the gas-phase dissociation BMe2(dmp) → BMe(dmp) + CH3, dmp: 3-dimethylaminopropyl / B2GP-PLYP-D3(BJ)//ωB97X-D3(BJ) (remark: not checked against measurements) / bond dissociation energy at 0 K 3.96 eV
gas-phase dissociation MgCp(SiMe3) → MgCp + SiMe3 / B2GP-PLYP-D3(BJ)//ωB97X-D3(BJ) (remark: not checked against measurements) / bond dissociation energy at 0 K 2.44 eV